First-principles data

At the linear response in r²SCAN level, Pd5BH4 [R-3m] shows a λ of 0.50.